GGA-PBEsol predicts that SrPd2Al3 [P6/mmm] has a minimum optical phonon frequency ω_min at the Γ point (imaginary modes negative) of 95.97 cm⁻¹.